Computed values

According to r2SCAN on HSE06 geometries, the C–Si complex ($\mathrm{C_{O}}$–$\mathrm{Si_{Zr}}$) in monoclinic ZrO$_{2}$ (charge +1, spin 1/2, on the O site with 4 Zr at a mean 2.21 Å, about C1 symmetry, nucleus: O with 3 Zr at 2.07 to 2.14 Å, 2.74 Å from the atom with the most spin) (remark: this charge is never the stable one) has an e²qQ/h for ¹⁷O of -1.14 MHz and a spin density integrated over the atom's Voronoi cell of 0.024 electrons.